| formula | method | remark | result |
|---|---|---|---|
| grain boundary diffusion of Ge along the Σ7 (321)[-111] symmetric tilt boundary in fcc Al | RPBE | the same calculation in r2SCAN missed its lab check | total activation energy for diffusion along [-111] 0.73 eV; total activation energy for diffusion along [1-45] 0.73 eV; activation energy in the easiest direction minus the bulk value -0.41 eV; activation energy in the easiest direction minus the bulk value, plus the segregation energy -0.67 eV |
| In diffusion along the Σ5 (210)[001] symmetric tilt grain boundary in fcc Cu | RPBE | the same calculation in r2SCAN missed its lab check; may depend on the cell's width | total activation energy for diffusion along [001] 1.18 eV; total activation energy for diffusion along [1-20] 1.18 eV; activation energy in the easiest direction minus the bulk value -0.29 eV; activation energy in the easiest direction minus the bulk value, plus the segregation energy -1.09 eV |